DFT results

formula	system	method	remark	result
non-crystalline In–Ga–Zn oxide with [In]:[Ga]:[Zn] = 5:1:3	In atom (neighbours O at 2.07, 2.09, 2.09, 2.16 and 2.24 Å; nearest metal Zn at 2.98 Å; 2.87 Å from the defect) at interstitial H (charge +1; as a hydroxyl; nearest metals Ga at 2.5 Å, In at 2.6 Å, In at 2.6 Å, In at 2.9 Å and In at 3.1 Å)	r2SCAN meta-GGA	such values missed their lab check, which had only other elements; a learned potential made the glass	¹¹⁵In NMR quadrupolar coupling parameter C_Q 186 MHz; EFG tensor asymmetry 0.78
amorphous Si2N2O with surface densities of 1.7 NH2, 3.4 OH and 3.4 NH per nm²	surface Si atom (bonded to O and N, and to 2 O of the adsorbate; 1.6 Å below the adsorbate-free surface's top heavy atom) beside reacted RuO4 (turned into H2NO4Ru (with NH2 from the slab, on Si)), θ = 0.85 nm⁻²	PBEsol ΔSCF on r2SCAN+rVV10 geometries	its lab check passed, but had no case like this; one small patch, and a learned potential made the glass; the surface is metastable, as it has a lower form; other products may be lower; less sure, as electrons probably drifted into a level that the hole pulls down	Si 2p3/2 core-level binding energy (CLBE, from the surface's pre-adsorption vacuum level, aligned to one measured peak) 106.82 eV; Si 2p3/2 binding energy shift relative to the substrate peak 0.36 eV
rock-salt magnesium oxide	pair made of a Ti atom occupying a Mg lattice site and H in an interstitial position, charge 0, spin 1/2, about Cs symmetry, nucleus: O with 6 Mg at 2.03 to 2.19 Å and 1 H at 2.04 Å, 3.65 Å from the atom with the most spin	HSE06 hybrid DFT	-	¹⁷O hyperfine coupling (A_xx + A_yy + A_zz)/3 5.82 MHz; ¹⁷O anisotropic hfi parameter (A∥ − a)/2 0.85 MHz; electric quadrupole interaction constant eQV_zz/h of O-17 0.93 MHz; asymmetry parameter of the electric-field-gradient (EFG) tensor 0.07; ∫(ρ↑ − ρ↓) dV over the atom's Voronoi cell -0.006 electrons; atomic s spin population ρ_s (PAW sphere) -0.001 electrons
interstitial hydrogen near the SiO2-on-Si0.75Ge0.25(110) interface, Si0.75Ge0.25 strained to Si	Si0.75Ge0.25, 0.3 Å from interface 1, bonding to Si: 2 at charge +1, 1 at charge -1	HISS	one site in one model; its rebonding leaves an atom further out short of a bond; the same calculation in HSE06 missed its lab check	defect effective U parameter centered on charge state 0 -0.61 eV